CsGaSnS4 (P2/c) | r²SCAN+rVV10 with independent particles and HSE06's gap | spread of the onset of absorption between polarisations: 1.08 eV | electronic permittivity by independent particles: 4.34 | limiting solar efficiency of a film 500 nm thick: 6.0 % | absorption coefficient at 589 nm: 0.00 per μm
Sc₃Se₄ (C2/m, monoclinic), spin-orbit: if heavy | r2SCAN meta-GGA | phonon-limited resistivity at 300 K along the best direction in r2SCAN, with any correction for spin-orbit coupling: 32.04 μΩ cm | ratio of the highest to the lowest resistivity by direction in r2SCAN, with any correction for spin-orbit coupling: 1.48 | phonon-limited resistivity at 77 K by Ziman's formula: 5.08 μΩ cm | rise of the phonon-limited resistivity with temperature at 300 K in r2SCAN, with any correction for spin-orbit coupling: 0.371 % per K | Drude lifetime of the electrons at 300 K in r2SCAN, with any correction for spin-orbit coupling: 13.9 fs | plasma energy in r2SCAN, with any correction for spin-orbit coupling: 3.07 eV
Li₂CuSb (P6₃/mmc, hexagonal) | r2SCAN meta-GGA | bulk modulus: 46 GPa
Mg₂PbAs₂ (Pnma, orthorhombic) | HSE06 with spin-orbit coupling | excess of the least direct gap over the band gap by HSE06 with spin-orbit coupling: 0.10 eV | narrowing of HSE06's band gap by spin-orbit coupling: 0.15 eV
nitryl fluoride (Cmc2₁, orthorhombic), (021) surface plane | r²SCAN+rVV10 | surface energy: 0.16 J/m2
10H-silicon carbide (P3m1, trigonal) | r2SCAN meta-GGA | bulk modulus: 228 GPa [experimental value: SiC (β, F-43m): bulk modulus 220 GPa]
Ta₆Mo₂FeBe₃ (P3̄m1, trigonal) | r2SCAN meta-GGA | shear modulus: 58 GPa | Young's modulus: 159 GPa
Zn2GaO2N (R3m), (11-20) surface | r2SCAN meta-GGA | ionization potential: 5.80 eV